Simulation summary

r2SCAN meta-GGA run on SnLi2F6 (110) surface [P4_2/mnm, #136], terminated by F (out of 3 F), with 2 F (out of 3 F) and Li4Sn2F6 beneath finished: outward displacement of the outermost F atoms relative to the slab centre = 0.01 Å
r2SCAN+rVV10 run on InBaP (101) surface [Pnma, #62], BaP-terminated, with Ba beneath finished: outward displacement of the outermost Ba atoms relative to the slab centre = -0.10 Å, outward displacement of the outermost P atoms relative to the slab centre = -0.05 Å
r2SCAN meta-GGA run on Sc2ZnSe4 (111) surface [Fd-3m, #227], terminated by half a layer of Sc, with Zn beneath finished: outward displacement of the outermost Sc atoms relative to the slab centre = -0.47 Å
r2SCAN+rVV10 run on Cs2Te2 [Pbam], (110) surface, ending in Cs over Te finished: outward displacement of the outermost Cs atoms relative to the slab centre = -0.25 Å